Simulation summary

MgZn2O3 [P3m1], at 4 GPa
functional: DFT (PBE)
mh* (harmonic average over directions): 0.644 m_e